Computed values

formula; space group; system; functional; remark; WF [eV]
(100) CoW2B2 surface; Immm, no. 71; 9.5 Å film; PBEsol; -; 4.83
maslovite (BiPtTe); -; (001) slab, 10.1 Å film; PBE; -; 4.28
(11-20) CoIr surface; R-3m, no. 166; 9.2 Å film; PBE; doubtful; 4.44
ZnPdZr2; -; (110) film, about 10 Å thick, with Au for the outermost Pd; PBEsol; -; 4.39